According to HSE06 hybrid DFT, K2TeSe3 (P213, No. 198) has a calculated minimum vertical gap between the valence and conduction bands of 2.21 eV.

According to r2SCAN meta-GGA, the (100) surface of Ba2Zr6N9 (P-1) has a surface energy of 0.54 J/m².

At the r2SCAN meta-GGA level, MgIr8Ga7 (210) (Pm-3m, No. 221) shows a surface energy of 1.83 J/m².

According to HSEsol, BiInO3 (Pna21, No. 33) has a calculated minimum vertical gap between the valence and conduction bands of 4.31 eV, a calculated band gap with SOC of 3.76 eV, a ρ_calc of 8.99 g/cc and a formation energy ΔEcp relative to the most competing phases of 34 meV/atom.

At the r2SCAN meta-GGA level, NaGe2 (C2/m, No. 12) shows a modulus of elasticity in shear of 25 GPa and a Young's modulus E of 59 GPa.

According to r2SCAN meta-GGA, Rb4TiO4 (10-1) (P-1, No. 2) has an ionization potential of 2.80 eV.

According to r2SCAN meta-GGA, the (112) surface plane of Ca8Ga12O25(O2) (Cmm2, No. 35) (remark: perhaps lowered by a distortion) has a surface energy of 1.21 J/m².

According to the study of a defect (r2SCAN, against HSE06's band edges), a Ge_{As} center in Cs3Ta2As4O12Cl (R-3m, No. 166) has a dopant E_form (mid-gap Fermi level) of 1.27 eV.

According to r2SCAN meta-GGA, Rh2InGa (102) (P4/mmm, No. 123) has a WF of 4.80 eV.

According to r2SCAN meta-GGA, Ca6La14BeSn7O42 (R3, No. 146) has a calculated band gap Eg of 4.67 eV.

According to r2SCAN meta-GGA, Ta4WGe3 (111) (I4/mcm, No. 140) has a surface energy of 2.20 J/m².

At the r2SCAN meta-GGA level, Bi3RhNb11WO36 (P1, No. 1) (remark: the magnetic order is undecided) shows a net spin moment of 0.06 Bohr magnetons per atom.

At the r2SCAN+U level, Mn2InSbO6 (P-1, No. 2) shows a formation energy from the elements of -1.92 eV per atom.

At the HSE06 with spin-orbit coupling level, K4Pd3S2 (P-3m1) shows a HSE06 direct–fundamental gap difference including SOC of 0.00 eV and an Eg(HSE06) − Eg(HSE06+SOC) of 0.00 eV.

At the r2SCAN meta-GGA level, Zr5Sn4 (P63/mcm, No. 193) shows a formation energy from the elements of -0.65 eV per atom.

At the r2SCAN+rVV10 level, Mg2CdF6 (010) (Pbcn, No. 60) shows a surface energy of 0.90 J/m².

According to r2SCAN+rVV10, K3Rh9In3Sn8 (R-3m, No. 166) has an incompressibility of 40 GPa.

At the r2SCAN+rVV10 level, MgAl2Te4 (R-3m, No. 166) shows an interlayer slip barrier per unit area of 1.47 meV Å⁻² and a sliding energy barrier (higher value if there are two interlayer gaps) of 1.47 meV Å⁻².

At the r2SCAN meta-GGA level, Pt4Cu (P-3m1, No. 164) shows a ρ_calc of 19.09 g/cc, a formation energy ΔEcp relative to the most competing phases of 70 meV/atom, an E_coh of 5.37 eV per atom and a density of states at the Fermi energy of 1.20 per eV per atom.

At the r2SCAN meta-GGA level, FeCoSi2 (100) (P21, No. 4) shows a WF of 4.63 eV.

At the r2SCAN+rVV10 level, Sn4Se7 (R-3, No. 148) shows a net spin moment of 0.00 Bohr magnetons per atom.

At the r2SCAN+U level, NiMnO3 (R3c, No. 161) shows a formation energy from the elements of -1.58 eV per atom.

At the r2SCAN+D3 level, the (010) surface of Cd5(SH)S4Cl (Pmn21) shows a semilocal ionisation potential IP = E_vac − EV of 7.71 eV and a semilocal EA of 5.92 eV.

According to r2SCAN meta-GGA, SrLa22ThOTe47 (001) (P1, No. 1) (remark: on the OTe11 side of (001), N next to La, H to O) has a r2SCAN activation energy for NH3 dissociation from the gas phase of 0.02 eV, a r2SCAN activation energy for dissociation of adsorbed NH3 of 1.23 eV, a TS energy for NH3 bond scission calculated with the r2SCAN meta-GGA of 0.02 eV and an energy of dissociatively adsorbed NH3 with adjacent fragments, using the r²SCAN functional of -0.07 eV.